First-principles data

Q: What does DFT-HSE06 give for ordered Ge0.5Si3.5C (Cm, no. 8) (remark: doubtful: it includes the strain energy of another functional's geometry)?
A: The E_f is 0.3 eV per atom.

Q: What does DFT-PBEsol give for Mn2RuAuSb2 (P-4m2)?
A: The magnetic moment per atom is 1.2 μB per atom.

Task: estimate the DFT-HSE06 result for Ba2Hf13O22 (Cmce, no. 64).
Answer: calculated electronic band gap 0.0 eV

Task: estimate the PET-OMat-S (machine-learned potential) result for CuTiNS (R-3m) (remark: without LO-TO splitting).
Answer: highest-frequency Γ mode without LO–TO splitting 589 cm-1